Simulation summary

1. clean (100) facet of the cubic polymorph of TaN (distorted structure), surface Ta atom (bonded to 5 N, and to Cl of the adsorbate; 0.5 Å below the adsorbate-free surface's top heavy atom) beside reacted SiH3Cl (split into SiH2 (on N and Ta), H (on Ta) and Cl (on Ta)), coverage 0.65 per nm²: PBEsol ΔSCF on r2SCAN+rVV10 geometries (remark: its lab check passed, but had no case like this; the thin slab distorts; the surface is metastable, as it has a lower form; the slab is probably too thin, so it may be 0.4 eV off; its calibration, in a metal, may not carry over; other products may be lower) BE(Ta 4f7/2) relative to the Fermi edge with single-line experimental calibration 23.81 eV
2. amorphous In2O3, O atom (bonded to 4 In; 3.65 Å from the defect) at interstitial H (charge -1; as H on metal; nearest metals In at 1.8 Å, In at 2.0 Å, In at 3.1 Å, In at 3.2 Å and In at 3.2 Å): r²SCAN (remark: not checked against measurements; a learned potential made the glass; usually not the lowest form at this charge; without the cell's charged background, about 0.2 eV higher per unit of positive charge; with the core hole its sign may differ) initial-state O 1s binding energy relative to the average for oxygen in the defect-free film -0.33 eV, defect-induced initial-state shift in the O 1s binding energy of the same atom 0.06 eV
3. β-Si3N4(0001), bare and reconstructed, one impact of a neutral 25 eV N atom, incident along the normal, aimed at a point 0.1 Å from the highest Si atom, on a line that passes 0.10 Å from Si 0.6 Å below the top and 1.66 Å from N at the top, slab at 0 K, at the moment of the greatest force on the projectile: r²SCAN (remark: not checked against measurements; one trajectory, not a mean) P.E. w.r.t. the resting slab and a non-interacting projectile 17.36 eV
4. the gas-phase protolysis Ga(C2H5)3 + PH3 → Ga(C2H5)2(PH2) + C2H6: transition-state theory with Eckart tunneling on ωB97M-V//ωB97X-D3(BJ) (remark: this method missed its lab check on rates) log₁₀ reaction probability per collision (100 °C, high-pressure limit) -19.0, log₁₀ reaction probability per collision (200 °C, high-pressure limit) -16.1, log₁₀ reaction probability per collision (300 °C, high-pressure limit) -14.0, log₁₀ reaction probability per collision (400 °C, high-pressure limit) -12.5
5. In-doped monoclinic ZrO2 (P21/c) with In on 6.25% of cation sites and charge-compensating vacancies on 1.56% of O sites, clamped to the polar phase's (001) plane at 0% biaxial strain, in its own lowest orientation, one quasi-random Zr30In2O63 cell: HSE06 on r2SCAN+rVV10 geometries (remark: not checked against measurements) highest occupied state relative to that of the polar Pca2_1 film (anion alignment) -0.09 eV, CBO with respect to the polar Pca21 film, aligned at the anions -0.13 eV
6. diffusion of the pair of substitutional Nb and a vacancy on Ni sites in bulk CsCl-type NiAl: RPBE (remark: not checked against measurements) E_m 2.35 eV
7. hydroxylated wurtzite ZnO(0001) (5.6 bridging OH/nm²), B atom (bonded to 3 Cl, and to O of the surface) of intact adsorbed BCl3, coverage 0.92 per nm²: r2SCAN+rVV10 (remark: the slab has an unscreened polarization field; at best metastable, as a reacted form is lower; a bond of the surface opens) smallest bonded B–Cl distance 1.82 angstrom, maximum bond distance r_max(B–Cl) 2.05 angstrom, d(B–O_surf) 1.35 angstrom, vertical offset Δz from the highest non-H atom of the pre-adsorption surface 1.4 angstrom
8. one Br atom on free-standing graphene with a divacancy whose 4 rim atoms each carry one H: rev-vdW-DF2 on r2SCAN+rVV10 geometries (remark: r2SCAN+rVV10 missed the one such barrier measured; the atom probably desorbs more easily than it passes; partly strain, at r2SCAN+rVV10's lattice constant) E_a for sheet penetration from the landing site 4.04 eV
9. 4H-SiC(000-1) slab whose top C atoms each carry one H, after adsorbing 2.0 O per nm², removal of one surface atom as CO2(g), 0.98 nm² cell: r2SCAN+rVV10 (remark: not checked against measurements; a rebuilt layer, which a real surface needn't reach; an upper bound; on the hexagonally stacked one of this polytype's two terraces) energy cost of removal at the easiest site found, with any ligands abstracted from the surface 6.24 eV
10. amorphous ZrO2 on amorphous Al2O3, O atom (bonded to 3 Zr at 1.99 to 2.12 Å; 2.6 Å from the defect's centre; 1.5 Å into the amorphous ZrO2 from the interface) at an O vacancy (charge +2; 1.9 Å into the amorphous ZrO2 from the interface) in a stack: HSE06 ΔSCF (remark: atoms' shifts narrowly missed their lab check; one small model of the interface; includes a wider rearrangement of the stack; atoms move off their sites; the defect has rebonded away from its first site) ΔBE (O 1s, same atom, with defect minus without) 0.36 eV
11. Ta diffusion along the coincidence interface of Ru(0001) with Ta-terminated WC-type TaN(0001), matched at 16:13 surface cells, rotated by 13.9°, TaN strained by 2.2% and 2.2%: RPBE (remark: the same calculation in r2SCAN missed its lab check; an idealized interface; metastable, as the host can rebuild around the defect) activation energy for diffusion along [2-1-10] (including any defect formation energy) 3.66 eV, activation energy for diffusion along [01-10] (including any defect formation energy) 3.66 eV, activation energy in the easiest direction minus the bulk value -1.09 eV, segregation-corrected activation energy difference, Q_gb + E_seg − Q_bulk (easiest direction) -1.29 eV
12. ZrS2/In2Te3 heterobilayer with polar α-In2Se3-type In2Te3, 2×2 on √3×√3 cells, rotated by 30°, the polar layer strained to fit, the polar layer's dipole towards ZrS2, which lies on its fourfold side: r2SCAN+rVV10 (remark: not checked against measurements; rough, as the gap is nearly or fully closed) valence band maximum relative to the vacuum above (at 0.40 of the way from Γ to K in the supercell's folded zone) -5.300 eV, fraction of the VBM state localized on layer 1 from the bottom 100 %, fraction of the VBM state localized on layer 2 from the bottom 0.00 %, conduction-band minimum (CBM) at Γ in the folded zone, measured from the upper vacuum level -5.316 eV, projected weight of the lowest-energy conduction band state on layer 1 from the bottom 0.00 %, projected weight of the lowest-energy conduction band state on layer 2 from the bottom 100 %
13. gas-phase dissociative ionization e⁻ + BCl(NMe2) → BCl + NMe2⁺ (rearranged) + 2 e⁻: PBE0-D3(BJ)//ωB97X-D3(BJ) (remark: not checked against measurements) 0 K thermochemical limit for the reaction 9.78 eV
14. alpha-cristobalite SiO2 (101) surface carrying 4.9 × 10¹⁴ single silanols/cm², band of the Hf-N stretch of NH2 bonded to Hf (mixed with the rock of NH2 bonded to Hf; one mode per cell) at the reacting site after the step O-HfI3* + NH3 → O-HfI2(NH2)* + HI (earlier: HfI4 binds at O-H and loses I as HI), 1.6 nm² cell: PBEsol (remark: such values missed their lab check in r2SCAN+rVV10; another conformer than in r2SCAN+rVV10; the product may have lower forms) harmonic normal-mode frequency 588 1/cm
15. amorphous Ga-Zn-O with Ga:Zn = 1:1, Zn atom (bonded to 4 O at 1.88 to 2.07 Å), defect-free, quenched sample 7: HSE06 on r2SCAN geometries (remark: such values missed their lab check; a learned potential made the glass; the sign means little, as η is near 1) QCC C_Q for Zn-67 28.1 MHz
16. substitutional Ir on one Si site 2.5 Å below the Si-terminated (112) surface of tetragonal MoSi2: rev-vdW-DF2 (remark: this method missed its lab check on pure metals) E_f(Ir_Si) with respect to solid Ir and Si 1.77 eV, ΔE_seg (this site minus the equivalent site at 4.4 Å depth) -0.85 eV
17. fluorinated bixbyite Y2O3(111), with 3.1 F per nm², ligand transfer F* + SiHCl(CH3)2 → Cl* + SiHF(CH3)2, which hands Cl to a top Y atom (originally bonded to 3 O and 3 F), 1.94 nm² cell: RPBE//r2SCAN+rVV10 (remark: r2SCAN+rVV10 missed its lab check on barriers) energy of the TS referenced to the separated reactants 1.38 eV, barrier for the reverse step, starting from the adsorbed products 1.50 eV
18. reaction Rh(cod)(Cp)* → Rh(cod)* + (Cp)* on Rh(111) precovered with 7.6 CO per nm², 1.57 nm² cell, cod: 1,5-cyclooctadiene: r2SCAN+rVV10//rev-vdW-DF2 (remark: the same calculation in rev-vdW-DF2 missed its lab check on clean surfaces' barriers; the path may rise further; any barrier to entering the layer is left out; only an estimate, as no saddle converged; the slab's lower magnetic state isn't used) transition-state energy relative to the gas-phase reactant -2.59 eV
19. clean anatase TiO2(101), surface Ti atom (bonded to 5 O, and to Cl of the adsorbate; 0.7 Å below the adsorbate-free surface's top heavy atom) beside reacted SiH2Cl2 (split into ClH2Si (on O and Ti) and Cl (on Ti)), coverage 0.86 per nm²: PBEsol ΔSCF on r2SCAN+rVV10 geometries (remark: its lab check passed, but had no case like this; its calibration, in a metal, may not carry over; other products may be lower; less sure, as electrons probably drifted into a level that the hole pulls down; less sure for a transition metal in a compound) Ti 2p3/2 core ionization energy (relative to the vacuum level of the surface with no adsorbate, calibrated using one experimental peak) 463.09 eV
20. amorphous In-Ga oxide (In:Ga = 2:1), O atom (bonded to 4 In; 3.71 Å from the defect) at interstitial H (charge +1; as a hydroxyl; nearest metals In at 2.3 Å, Ga at 2.4 Å, Ga at 2.7 Å, In at 3.0 Å and In at 3.2 Å): LAK on r2SCAN geometries (remark: such values missed their lab check; a learned potential made the glass) electric quadrupole coupling constant C_Q of the O-17 nucleus -2.89 MHz
21. H-covered In0.5Ga0.5P(001) (2×2), band of the Zn-C stretch of CH3 bonded to Zn (one mode per cell) at the reacting site after the step Zn(CH3)2(g) + H* → ZnCH3* + CH4(g) (at a surface P atom; with one H on each dimer), 1.3 nm² cell: rev-vdW-DF2 (remark: the product may have lower forms) harmonic normal-mode frequency 563 1/cm
22. reaction Al(CH3CH(CH2)CH3)Br* → AlBr* + CH3CH(CH2)CH3* on Al-terminated D023-ZrAl3(110): RPBE//rev-vdW-DF2 activation energy (E_a) relative to the adsorbed reactant state 0.50 eV
23. HfO2 (space group Pca21), C on O's site, on the O site with 4 Hf neighbours at a mean 2.18 Å, net spin 0 μB at charge +4 and 1 μB at charge +3, in a metastable form at charge +4: HSE06 (remark: it has rearranged away from the named sites) (3+/4+) charge transition level above the VBM 2.42 eV, (3+/4+) charge transition level below the CBM 3.67 eV
24. AlN (aluminum nitride), Li-Ti pair (Li_Al–Ti_Al), charge -2, spin 1/2, about Cs symmetry, nucleus: Al with 4 N at 1.86 to 1.92 Å, 3.26 Å from the atom with the most spin, mean of 2 alike: PBEsol on HSE06 geometries e²qQ/h of ²⁷Al -3.68 MHz, Voronoi spin population of the atom 0.009 electrons